First-principles data

r²SCAN gives Mg(HCO2)2 [P21/c] a net magnetic moment μ of 0.00 μ_B/atom.
r²SCAN+rVV10 gives NdAgSb2 [P4/nmm] (remark: 4f moments left out) a net magnetic moment μ of 0.00 μ_B/atom.
r²SCAN predicts that LiMg2TcN4 [Pna21] has a net magnetic moment μ of 0.00 μ_B/atom.
r²SCAN predicts that Mg2IrB2 [Immm] (remark: the magnetic order is undecided) has a net magnetic moment μ of 0.07 μ_B/atom.